DFT results

## bixbyite In2O3, substitutional vanadium on the In site, global-minimum configuration found for each charge state
r2SCAN results
remark: the supercell may bias an open shell's anisotropy; not checked against measurements
lowest of the three principal elastic dipole components, charge +1, Fermi level pinned to the VBM (positive = lattice dilation): -9.8 eV
middle eigenvalue of the elastic dipole tensor, charge state +1, E_F at the valence band maximum (positive for lattice expansion): -9.5 eV
highest principal component of the elastic dipole tensor, P_max (charge state +1, Fermi level at the valence band maximum, positive for expansion of the host): -7.6 eV

## Ga2O3 (amorphous), Ga atom (bonded to 5 O; 3.51 Å from the defect) at an O vacancy (charge 0; the missing O was bonded to 3 Ga; nearest metals Ga at 1.5 Å, Ga at 1.7 Å, Ga at 2.0 Å, Ga at 2.8 Å and Ga at 3.1 Å)
r2SCAN results
remark: such values missed their lab check; a learned potential made the glass
⁷¹Ga quadrupole coupling constant (C_Q): 22.6 MHz
asymmetry parameter η of the electric field gradient tensor: 0.46

## Ruddlesden-Popper Sr4Ti3O10 with 2 Sr replaced by La and 2 Ti replaced by Al per 2 formula units, lowest arrangement found, stress-free, space group C2, the ideal Ruddlesden-Popper cell's axes a ≤ b
r2SCAN+rVV10 results
remark: not checked against measurements
lattice parameter a: 3.849 Å
unit cell parameter b: 3.849 Å
lattice parameter c: 27.947 Å
formula-unit volume: 207.04 Å³
mean interoctahedral B–X–B bond angle: 175.4 deg

## 4H-SiC(11-20) that is otherwise covered with H, reaction PH3(g) → PH2* + H* (dissociative adsorption; PH2 goes to the Si atom and H to the C atom) at two bonded surface atoms (bare Si and bare C), lateral cell area of 1.07 nm²
HSE06-D3(BJ)//r2SCAN+rVV10 results
remark: r2SCAN+rVV10 missed its lab check on barriers
activation barrier relative to the adsorbed state: 0.60 eV
E_TS relative to separated reactants: -0.48 eV
reverse barrier: 2.77 eV

## NiAl in Pm-3m, #221, Ta_Ni
PBEsol on r2SCAN geometries results
remark: not checked against measurements
defect formation energy of dissolved Ta, chemical potentials fixed by bulk Ta and bulk Ni: 2.97 eV

## hydrogen interstitial defect in a-Ga-Zn-O, Ga/Zn = 1/1
DD-PBE0 results
remark: a learned potential made the glass; not checked against measurements
site-to-site spread (1σ) in the (+1/-1) defect level with only the hydride included in charge state -1: 0.18 eV

## appearance of Cl⁺ from gaseous MnO2Cl under electron impact (co-products: MnO2 + 2 e⁻)
CCSD(T)//ωB97X-D3(BJ) results
remark: not checked against measurements; some of this molecule's thresholds have a large triples correction; a ground state's spin is unsure; spin-contaminated
thermochemical threshold at 0 K: 16.33 eV

## bilayer of GaSe-type Ga2SSe (Se-Ga-Ga-S from the bottom) on H-MoTe2 midway between AbA BccB and AbA CaaC stacking, anion positions in capital letters, lowest plane first, strained to remove the lattice mismatch
r2SCAN+rVV10 results
remark: not checked against measurements
energy relative to AbA BccB stacking: 17.34 meV per unit cell
vdW gap d_vdW (atomic plane to atomic plane): 3.577 Å
change in electrostatic potential from the bottom vacuum to the top vacuum: -167.6 mV

## InGaZnO4 (amorphous), In atom (bonded to 6 O; 3.88 Å from the defect) at interstitial H (charge +1; as a hydroxyl; nearest metals Zn at 2.3 Å, In at 2.5 Å, Zn at 2.6 Å, Ga at 2.6 Å and Zn at 2.8 Å)
HSE06 on r2SCAN geometries results
remark: such values missed their lab check, which had only other elements; a learned potential made the glass
¹¹⁵In quadrupolar coupling constant C_Q: -192 MHz

## amorphous In-Ga-Zn oxide (In:Ga:Zn = 4:2:3), hydroxyl's H at an O vacancy holding two H (charge +2)
r2SCAN results
remark: such values missed their lab check, which had only other elements; a learned potential made the glass
site-averaged ²H NMR quadrupolar coupling magnitude C_Q (6 sites): 0.241 MHz
minimum magnitude of the ²H quadrupolar coupling constant C_Q over 6 sites: 0.125 MHz
max abs(C_Q) for ²H over 6 sites: 0.290 MHz
²H NQCC (C_Q) magnitude scatter (1σ, N = 6 sites): 0.065 MHz

## Ru in P6_3/mmc, #194, Si impurity on the (0001) surface, (01-19) vicinal, no reconstruction, terraces averaging 10.5 Å in width separated by alternating A- and B-type steps, for the close-packed A-step with a square microfacet, coverage of one Si per 8.1 Å of step, with respect to Si replacing a first-layer Ru atom in the middle of the terrace
PBEsol results
remark: not checked against measurements
relative energy of the solute on a step-edge Ru lattice site: -0.40 eV
site energy for substitution of a top-layer Ru atom at the foot of the step: 0.49 eV
site energy of the solute adsorbed at the step, with a bulk reservoir for the extra ruthenium atom: -0.33 eV
terrace adatom site energy E_site (bulk reference for the extra host Ru atom): 0.88 eV

## the reaction MoO(NH3)Cl* → MoOCl* + NH3* on Mo/N-terminated β-Mo2N(001)
harmonic transition-state theory on optB88-vdW//rev-vdW-DF2 results
remark: the same calculation in rev-vdW-DF2 missed its lab check on barriers; the program warned about an electronic state
log10 k_b (s⁻¹ per site, unit coverages) at 300 °C: 6.3